Task: estimate the PET-MAD-S 1.6 (machine-learned potential) result for substitutional copper on the silver site (CuAg) in Ag2 La5 Sb1 (#140) (1/8 substitution).
Answer: ΔE_sub 0.19 eV

Task: estimate the DFT-HSE06 result for substitutional indium on the germanium site (InGe) (9-fold site) in Co2 Ge2 Ni1 (#51) (1/12 substitution) (remark: doubtful: it includes the strain energy of another functional's geometry).
Answer: ΔE_sub 0.97 eV